{"formula": "LiAlSi2As4", "sg": "Pc", "case": "Na on Li's site", "xc": "the study of a defect (r2SCAN, against HSE06's band edges)", "defect formation energy at mid-gap under the most favorable growth conditions [eV]": 0.99}
{"formula": "MgWN2", "sg": "R3m, No. 160", "case": "H in an interstitial position (H_i)", "xc": "the study of a defect (r2SCAN, against HSE06's band edges)", "defect formation energy at mid-gap under the most favorable growth conditions [eV]": 3.51}
{"formula": "Zn3BeTe4", "sg": "P6_3mc, No. 186", "case": "P substituting for Te (PTe)", "xc": "the study of a defect (r2SCAN+rVV10, against HSE06's band edges)", "defect formation energy at mid-gap under the most favorable growth conditions [eV]": -0.08}
{"formula": "Ba4SnTe5", "sg": "I4, No. 79", "case": "H in an interstitial position (H_i)", "xc": "the study of a defect (r2SCAN, against HSE06's band edges)", "defect formation energy at mid-gap under the most favorable growth conditions [eV]": 1.65}
{"formula": "CuBe2GaTe4", "sg": "I-4, No. 82", "case": "H in an interstitial position (H_i)", "xc": "the study of a defect (r2SCAN, against HSE06's band edges)", "defect formation energy at mid-gap under the most favorable growth conditions [eV]": 2.09}
{"formula": "CuZnGa2Si3BN8", "sg": "Pc", "case": "Fe on Ga's site", "xc": "the study of a defect (r2SCAN, against HSE06's band edges)", "defect formation energy at mid-gap under the most favorable growth conditions [eV]": 0.13}
{"formula": "CdZnTe2", "sg": "I-42d, No. 122", "case": "H in an interstitial position (H_i)", "xc": "the study of a defect (r2SCAN, against HSE06's band edges)", "defect formation energy at mid-gap under the most favorable growth conditions [eV]": 1.99}
{"formula": "NiHf3S6", "sg": "P31m", "case": "Sc on Hf's site", "xc": "the study of a defect (r2SCAN, against HSE06's band edges)", "defect formation energy at mid-gap under the most favorable growth conditions [eV]": 0.40}